Simulation summary

[HSE06] Lu2HfN3 (space group P-3m1): near-Fermi-level density of states (DOS, window half-width ≈ 0.4 eV) = 0.145 states/eV per atom